DFT results

With r²SCAN+rVV10, we obtain for ordered Ga₀.₈₇₅Al₀.₁₂₅Sb₀.₅As₀.₅ [Pm] a net magnetization of 0.00 Bohr magnetons per atom.
Calculations on BaPdS [P213] with PBEsol yield a heat of formation of -1.25 eV/atom.
Calculations on a (100)-oriented surface of OsSiTe [P2₁/c] with r²SCAN+rVV10 yield a specific surface energy of 1.42 J/m^2.
Calculations on nitric acid monohydrate ((H₃O)NO₃) [R3] with the Bethe-Salpeter equation for an X-ray absorption spectrum (on r²SCAN's bands) yield a BSE absorption cross-section at the first N K-edge peak of 7.32 Mb.
Calculations on BiGaO₃ [Amm2] with r2SCAN yield a ρ of 7.89 g cm⁻³ and an energy of cohesion of 4.38 eV/atom.
Calculations on the (001) surface of SiO2 [C2] with r2SCAN (remark: may be polar) yield a specific surface energy of 1.44 J/m^2. In the lab, SiO2 (phase not stated) shows a mean surface energy of 0.307 J/m² (silica).
With HSE06, we obtain for LiAlSiS₄ [Pc] a computed direct band gap of 3.71 eV.
With HSEsol, we obtain for Cd₂ZnSe₂S [Cmc2₁] a static dielectric constant of 9.0.
With isotropic Eliashberg theory in r²SCAN, we obtain for Zr₄N₃ [P4/mmm] an isotropic Eliashberg Tc of 15.4 K.
Calculations on a (100)-oriented surface of Ga₂OCl₄ [P1̄] with r²SCAN+rVV10 yield a specific surface energy of 0.14 J/m^2.
With HSE06, we obtain for gamma-selenium dioxide a computed direct band gap of 5.28 eV.
With a thermal average over PBEsol's bands (fitted to HSE06's), we obtain for CuMg2AlSe4 [I-42m] an electron conductivity mass m*c from the HSE06 band structure of 0.195 m₀.